Calculations on Ni2Co3Si10 in C2/m, No. 12 with LDA yield a formation enthalpy of -0.50 eV per atom.
Calculations on SnTi2PbO6 in P4mm, No. 99 (biaxially strained by -1.5% in the (110) plane) with HSEsol yield a calculated band-gap energy of 1.87 eV.
Calculations on AlZrHf2 in Pmm2, No. 25 with r²SCAN yield a mean density of states in a window of roughly ±0.2 eV centred on EF of 0.798 states/eV per atom and an average electron speed at the Fermi level of 2.825 10⁵ m/s.
With r²SCAN, we obtain for NbMoS2Se2 in P-6m2, No. 187 an electronic DOS g(EF) of 0.484 states/eV per atom.
With optB88-vdW, we obtain for AlTlSSe in R3m, No. 160 (biaxially strained by +0.75% in the (0001) plane) an E(ε) − E(0) of 0.932 meV per atom and a mean in-plane stress σ∥ (positive = tensile) of 0.847 GPa.
With PBEsol, we obtain for HfNF in F-43m, No. 216 (-2.4% axial strain in the [111] direction) an atomic volume of 11.2 Å3/atom.
With PET-MAD-S 1.6 (machine-learned potential), we obtain for stishovite (SiO2) in P42/mnm a relative energy E_rel (reference: Pna21 structure) of 138.3 meV per atom.
With PBE+U, we obtain for FeVSr2O5 in Fmm2, No. 42 an a of 7.962 Å, a b of 8.114 Å and a unit-cell edge length c of 15.83 Å.
With PBE, we obtain for AlMoN2 in P3m1, No. 156 an atomic volume of 11.3 Å3/atom.
When unstrained CdSiO3 (rhombic) is measured, the density is 4.93 g/cm³. Calculations on CdSiO3 in C2/m, No. 12 (biaxially strained by -1.5% in the (100) plane) with PBE yield an a of 14.26 Å, a b of 2.950 Å, a unit-cell edge length c of 5.978 Å, a calculated density of 4.998 g/cm3, a mean distance to the closest neighbouring atom of 1.750 Å and a shortest bond length from Cd to its first coordination sphere of 2.181 Å.
With PBE+D3(BJ), we obtain for InSbS3 in C2/m an atomic volume of 25.2 Å3/atom.
Calculations on Ga3Er in Pm-3m, No. 221 (at a pressure of 10 GPa) with PBE yield a magnetic moment of 0.63 μB/atom.
With PBEsol, we obtain for LuTeF in R-3m (remark: doubtful: the gap is so narrow that the bands may be inverted) a me* of 0.34 mₑ.
With LDA, we obtain for ordered Sn0.125Ge0.125Si0.75 in P-42m, No. 111 (at a pressure of 1.5 GPa) an atomic volume of 21.2 Å3/atom.
Calculations on Cu3Ru in Fm-3m, No. 225 with PBE yield a mean density of states in a window of roughly ±0.2 eV centred on EF of 1.111 states/eV per atom, a spin polarization ratio near the Fermi energy of -63.49 % and a largest single-site spin moment (m_max) of 1.060 μB.
Calculations on Ba2OTe in P3m1, No. 156 (at a pressure of 3 GPa) with PBE (remark: doubtful) yield an orientationally averaged electronic relative permittivity εr,∞ of 5.242.
Calculations on La2CCl in R-3m, No. 166 with PBE+D3(BJ) yield a mean density of states in a window of roughly ±0.2 eV centred on EF of 0.355 states/eV per atom and an average electron speed at the Fermi level of 5.437 10⁵ m/s.
Calculations on CuPbRb2Br6 in Fm-3m, No. 225 with LDA (remark: doubtful: it includes the strain energy of another functional's geometry) yield a formation enthalpy of -1.30 eV per atom.
With LDA, we obtain for ZrFe2BaO6 in P4/mmm, No. 123 a magnetic moment of 0.46 μB/atom.
With PBE, we obtain for rutile MoO2 (+3.6% [001] uniaxial strain, lateral dimensions fixed) a largest single-site spin moment (m_max) of 1.167 μB, an E(ε) − E(0) of 20.24 meV per atom and a uniaxial tensile stress (negative in compression) of 15.55 GPa.
Calculations on Nb2TaTiN4 in P2/m, No. 10 (at a pressure of 2.5 GPa) with PBE yield an atomic volume of 10.4 Å3/atom.
With PBE+D3(BJ), we obtain for ordered In0.25Ga0.75Te in P3m1, No. 156 (biaxially strained by +2% in the (0001) plane) a mean density of states in a window of roughly ±0.2 eV centred on EF of 0.022 states/eV per atom, an E(ε) − E(0) of 5.662 meV per atom and a mean in-plane stress σ∥ (positive = tensile) of 1.438 GPa.
With PBEsol, we obtain for MnScC2 in R-3m, No. 166 a magnetic moment of 0.45 μB/atom.
With PET-MAD-S 1.6 (machine-learned potential), we obtain for Ga3AlPBi3 in Cm, No. 8 a bulk modulus of 47 GPa.